We ran dielectric-dependent range-separated hybrid r2SCAN on Na on W's site in free-standing monolayer 2H-WSe2 and found that its most positive stable charge state is 1 e and its q_min (stable charge states) is -2 e. When an O atom (bonded to 2 In and 2 Ga at 1.83 to 2.46 Å) in low-density non-crystalline InGaZnO4 (mass density 5.53 g/cm³) (non-defective cell, melt-quench realization 2) is calculated with r2SCAN meta-GGA (remark: such values missed their lab check; a learned potential made the glass), the oxygen-17 quadrupolar coupling C_Q is 3.57 MHz and the η (EFG) is 0.63.